Task: estimate the r²SCAN+D3(BJ) result for SnO2 (P42/nmc).
Answer: computed energy gap 1.76 eV
In experiments on SnO2 (phase not stated), the band gap is 3.6 eV (macroscopic bulk).